GGA-PBEsol gives tetragonal CuAgIn12Bi2 (I4/mmm) a B_0 of 46 GPa.
HSE06 gives rhombohedral Sb4Te3 (R-3m) (remark: doubtful: it includes the strain energy of another functional's geometry) a formation energy from the elements of -0.08 eV per atom.
TM predicts that a neutral Y vacancy in tetragonal YPdAuAg (I-4m2) (32-atom simulation cell) has a density of electronic states g(E) within roughly 0.4 eV on either side of the Fermi level of 0.431 states/eV per atom.
HSE06 predicts that a (101)-oriented surface of tetragonal Fe5Co3Pt2 (P4/mmm) (10.8 Å thin film) has a magnetic moment of 2.22 Bohr magnetons per atom.